Computed values

AlSiS3 (space group P-31m, trigonal) by HSE06+D3 => C44 2.06 GPa, Poisson's ratio (Voigt–Reuss–Hill average) 0.263
BaPdZnSb2 (space group P4/nmm, tetragonal) by PET-MAD-S 1.6 (machine-learned potential) => C44 32.83 GPa, Poisson's ratio (Voigt–Reuss–Hill average) 0.315, aggregate compressional wave velocity V_P 3.568 km s⁻¹, S-wave velocity of the polycrystalline material 1.854 km s⁻¹, Debye temperature from elastic wave velocities 210.6 K
BaCuSe2 (space group P4/nmm) by MACE-MPA-0 (machine-learned potential) => C44 9.68 GPa, Poisson's ratio (Voigt–Reuss–Hill average) 0.352, aggregate compressional wave velocity V_P 3.288 km s⁻¹, S-wave velocity of the polycrystalline material 1.570 km s⁻¹, Debye temperature from elastic wave velocities 176.8 K
ilmenite-type ZnGeO3 (space group R-3, rhombohedral) by SevenNet-0 (machine-learned potential) => C44 13.27 GPa, Poisson's ratio (Voigt–Reuss–Hill average) 0.397, aggregate compressional wave velocity V_P 5.939 km s⁻¹, S-wave velocity of the polycrystalline material 2.454 km s⁻¹, Debye temperature from elastic wave velocities 379.3 K
Au6AgSn8 (space group R-3) by PET-OMat-S (machine-learned potential) => C44 6.15 GPa, Poisson's ratio (Voigt–Reuss–Hill average) 0.451, aggregate compressional wave velocity V_P 2.656 km s⁻¹, S-wave velocity of the polycrystalline material 0.795 km s⁻¹, Debye temperature from elastic wave velocities 92.51 K
Pb3P2Se6 (space group P-3, trigonal) by PET-OMAD-S (machine-learned potential) => C44 17.56 GPa, maximum zone-centre vibrational frequency of the computational cell 355.9 cm^-1, Poisson's ratio (Voigt–Reuss–Hill average) 0.376, aggregate compressional wave velocity V_P 2.719 km s⁻¹, S-wave velocity of the polycrystalline material 1.214 km s⁻¹, Debye temperature from elastic wave velocities 134.8 K
TiAuAl (space group P-6m2, hexagonal) by EAM (force field) (remark: doubtful: it relaxed to a cell whose proportions differ from the given one's by over 8%) => C44 11.27 GPa, Poisson's ratio (Voigt–Reuss–Hill average) 0.394, aggregate compressional wave velocity V_P 3.962 km s⁻¹, S-wave velocity of the polycrystalline material 1.656 km s⁻¹, Debye temperature from elastic wave velocities 212.9 K
Cs2InBr5 (space group P4/mmm, tetragonal) by DFT (r2SCAN) => C44 4.21 GPa, Poisson's ratio (Voigt–Reuss–Hill average) 0.286, aggregate compressional wave velocity V_P 2.150 km s⁻¹, S-wave velocity of the polycrystalline material 1.177 km s⁻¹, Debye temperature from elastic wave velocities 112.8 K
Ti2AgAl3 (space group P3m1, trigonal) by EAM (force field) => C44 18.43 GPa, Poisson's ratio (Voigt–Reuss–Hill average) 0.368, aggregate compressional wave velocity V_P 4.964 km s⁻¹, S-wave velocity of the polycrystalline material 2.267 km s⁻¹, Debye temperature from elastic wave velocities 294.5 K
LaRuCo2 (space group R3m, rhombohedral) by SevenNet-l3i5 (machine-learned potential) => C44 8.40 GPa, Poisson's ratio (Voigt–Reuss–Hill average) 0.399, aggregate compressional wave velocity V_P 4.107 km s⁻¹, S-wave velocity of the polycrystalline material 1.683 km s⁻¹, Debye temperature from elastic wave velocities 214.9 K
CoGa2Al6 (space group P-62m, hexagonal) by PET-OMat-S (machine-learned potential) => C44 29.70 GPa, Poisson's ratio (Voigt–Reuss–Hill average) 0.320, aggregate compressional wave velocity V_P 5.535 km s⁻¹, S-wave velocity of the polycrystalline material 2.848 km s⁻¹, Debye temperature from elastic wave velocities 376.6 K
CoOsF6 (space group R-3, rhombohedral) by CHGNet 0.3.0 (machine-learned potential) => C44 25.42 GPa, Poisson's ratio (Voigt–Reuss–Hill average) 0.228, aggregate compressional wave velocity V_P 3.079 km s⁻¹, S-wave velocity of the polycrystalline material 1.829 km s⁻¹, Debye temperature from elastic wave velocities 252.7 K